According to rev-vdW-DF2, HCl(ads) on Cl-precovered Mo(321) with an Cl areal density of 9.0 × 10^14 cm⁻² (1.11 nm² cell) has a net charge of the adsorbed species by Bader analysis of -0.02 e, a ΔWF on adsorption of 0.23 eV and a harmonic ν_max of the adsorbate of 2717 cm^-1.

According to DFT (PBEsol), randomly placed Si atoms on Ti sites in titanium disilicide in Fddd (2.9 per 100 lattice sites, or 9% of the Ti sites) has a density of states at the Fermi level of 0.39 states/(eV atom).